Calculated properties

Crystal; Case; Functional; Remark; Result
hydroxylated α-Al2O3(0001), with 15.3 bridging OH per nm², after adsorbing 0.7 HCl per nm²; 1.37 nm² cell; r²SCAN+rVV10; -; "pre-modification mean Bader charge of surface O that becomes bonded to 1 added H -1.50 e; avg. Bader partial charge, surface O carrying 1 added H, after modification -1.42 e; average initial length of the O–Al back bonds left unbroken by the modification, for surface O atoms that bond to 1 added H 1.871 Å; post-modification average O–Al back-bond distance (unbroken bonds) at surface O sites with 1 added H 1.996 Å"
rearranged form of bare β-Si3N4(0001), after replacing 2 N by 3 O at 1.3 places per nm²; periodic surface cell, 1.50 nm² in area; r²SCAN+rVV10; a rebuilt layer, which a real surface needn't reach; "pre-modification mean Bader charge of surface Si that becomes bonded to 1 added O 3.12 e; avg. Bader partial charge, surface Si carrying 1 added O, after modification 3.23 e; average initial length of the Si–N back bonds left unbroken by the modification, for surface Si atoms that bond to 1 added O 1.750 Å; post-modification average Si–N back-bond distance (unbroken bonds) at surface Si sites with 1 added O 1.734 Å"
restructured bare (001) surface of monoclinic HfO2 following exchange of 5.7 oxygen atoms per nm² for 2 Cl apiece; periodic surface cell, 1.05 nm² in area; r²SCAN+rVV10; a rebuilt layer, which a real surface needn't reach; "mean q_Bader(Hf) before modification, lifted surface Hf bonded to 4 added Cl atoms 2.64 e; mean net Bader charge after modification, lifted surface Hf atoms bonded to 4 added Cl atoms 2.52 e; d_avg of uncleaved hafnium–oxygen back bonds before the surface is modified (surface Hf subsequently raised and coordinated by 4 added Cl) 1.977 Å; mean d(Hf–O) of intact back bonds after modification (lifted surface Hf bearing 4 added Cl) 1.929 Å"
initially clean, siloxane-terminated α-quartz SiO2(0001) surface after adsorption of 4.9 HF molecules per nm²; periodic surface cell, 1.44 nm² in area; r²SCAN+rVV10; a rebuilt layer, which a real surface needn't reach; "pre-modification mean Bader charge of surface Si that becomes bonded to 1 added F 3.35 e; avg. Bader partial charge, surface Si carrying 1 added F, after modification 3.36 e; average initial length of the Si–O back bonds left unbroken by the modification, for surface Si atoms that bond to 1 added F 1.606 Å; post-modification average Si–O back-bond distance (unbroken bonds) at surface Si sites with 1 added F 1.612 Å"